Calculated properties

When a Rh(Si) center in 3C-SiC (net spin 0 μB at charge +1 and 1 μB at charge 0) is calculated with HISS (remark: the carrier changes its orbital on the way; from an extrapolated curve; such barriers missed their lab check, and real ones can be far lower), the ΔEb for electron capture, q = +1 (classical, from potential energy curves along the configuration coordinate) is 0.18 eV.